Simulation summary

| Formula | Case | Theory | Remark | ⁷¹Ga NMR quadrupolar coupling parameter C_Q [MHz] | Asymmetry parameter η of the electric field gradient tensor |
|---|---|---|---|---|---|
| amorphous InGaZnO4 of low density (5.24 g/cm³) | Ga atom (bonded to 4 O at 1.82 to 1.88 Å) (the higher in coupling of 2 such), defect-free, quenched sample 5 | DFT (r2SCAN) | such values missed their lab check; a learned potential made the glass | 13.4 | 0.55 |